Within PBE0-D4//rev-vdW-DF2, solid Gd(C12H22NO2)3 (C12H22NO2 has SMILES CCC(C=C([O-])C(C)(C)C)=NCCOC) (molecular crystal, P-1 symmetry, primitive-cell Z = 2, hypothetical structure with the Nd analogue as template) (remark: the same calculation in rev-vdW-DF2 missed its lab check on differences between like compounds) is found to have an enthalpy change on sublimation at 298 K of 145.3 kJ/mol.

Within r²SCAN+rVV10//rev-vdW-DF2, solid Pb(C6H12NS2)2 (C6H12NS2 has SMILES CCN(C(=S)[S-])C(C)C) (molecular crystal in the C2/c structure, primitive cell of 2 formula units) (remark: the same calculation in rev-vdW-DF2 missed its lab check on differences between like compounds) is found to have an enthalpy change on sublimation at 298 K of 172.1 kJ/mol.

solid Sn(tBu)2(OAc)2 (molecular crystal, space group P21/c, 4 formula units per primitive cell) was studied in rev-vdW-DF2 (remark: this method missed its lab check on differences between like compounds; this functional's sublimation energies depend on the pseudopotentials), where its enthalpy change on sublimation at 298 K equals 107.3 kJ/mol.

the sublimation Al2(C7H17N2O)2(Me)4(s) → Al2(C7H17N2O)2(Me)4(g) (C7H17N2O has SMILES CN(C)CC([O-])CN(C)C) (molecular crystal, space group P-1, 1 formula unit per primitive cell, hypothetical packing copied from the In analogue, an ordered model of a disordered crystal) was studied in rev-vdW-DF2 (remark: this method missed its lab check on differences between like compounds; this functional's sublimation energies depend on the pseudopotentials), where its enthalpy change on sublimation at 298 K equals 130.3 kJ/mol.